According to DFT-r2SCAN, ordered Cs₀.₅Rb₀.₅Al₀.₅In₀.₅O₂ (P2/m, No. 10) has an average Al-site bond length (6 nearest neighbors) of 2.052 angstrom.
At the DFT-HSE06 level, ordered LiMgAl₀.₅Ga₀.₅O₃ (C2, No. 5) shows an average Al-site bond length (6 nearest neighbors) of 1.945 angstrom.